Simulation summary

Compound & Symmetry & Case & Method & Density of states within about 0.2 eV of the Fermi energy [states/eV per atom] & Spin polarization near E$_F$ [%] & Maximum atom-resolved spin moment [μ_B] \\
\hline
FeRuBi$_2$O$_6$ & P4/mmm, no. 123 & pressure: 5 GPa & LDA & 0.518 & -36.81 & 3.219 \\